r2SCAN predicts that GdCdSbO (P4/nmm) has an energy separation to the next valence band of the same spin of 0.00 eV.

r2SCAN+U gives RbTl2PuF6 (P21/c) a cell volume per atom of 21.7 Å3/atom.

r2SCAN+rVV10 predicts that C10H8I2N2O2Pb (C2/c) has a shear modulus of 5.3 GPa, a Young's modulus of 14.0 GPa, a transverse contraction ratio of 0.32, a density of 3.17 g/cm^3, a bulk modulus B of 12.6 GPa and a universal anisotropic index of 1.7.

r2SCAN gives HoAl3 (R-3m) a L* of 82, an a* of 1, a b* of 0.00 and a CIELAB chroma C* of 1.

HSE06+SOC gives YBiSe3 (R3m) an average electron effective mass of 0.47 m_0.

r2SCAN predicts that RaSrGdBiO6 (C2/c) has a theoretical min. direct gap of 2.64 eV and a bandgap calculated with spin–orbit coupling (SOC) of 2.40 eV.

r2SCAN+rVV10 gives Zr2IBr5 (Amm2) a mean Zr Bader volume of 14.2 Å3, a mean I Bader volume of 44.8 Å3 and a mean Br Bader volume of 36.9 Å3.

r2SCAN predicts that La(SeO3)F (P-1) has a La 5d orbital occupancy per atom of 1.0, a DOS-weighted average of E − E_VBM over occupied La 5d states of -3.20 eV, a La 4f orbital occupancy per atom of 0.2, a DOS-weighted average of E − E_VBM over occupied La 4f states of -2.31 eV, a Se 4p orbital occupancy per atom of 2.1 and a DOS-weighted average of E − E_VBM over occupied Se 4p states of -4.51 eV.

r2SCAN+rVV10 predicts that Nb2PTe2 (R-3m) has a Vzz at the Te nucleus of -15.9 ×10²¹ V/m² and an EFG asymmetry parameter η at the Te site of 0.00.

r2SCAN+rVV10 gives Rb4HBr2Cl (P2/m) a magnitude of e²qQ/h at the Cl site of 1.21 MHz and a frequency of the uppermost Cl NQR line of 0.628 MHz.

r2SCAN+rVV10 gives C12H14MoO3Si (P-1) an energy separation between the two highest valence bands of 0.00 eV.

r2SCAN shifted to the HSE06 gap predicts that K4BaV6O18 (R3c) has an E_onset (direct absorption, α = 1/μm) of 4.65 eV, a theoretical absorption onset energy minus bandgap of 0.02 eV, an E_onset (direct absorption, α = 10/μm) of 4.73 eV, a direct absorption coefficient at 589 nm of 0.00 per μm and an ideal PCE at 0.5 μm absorber thickness (direct transitions only) of 0.0 %.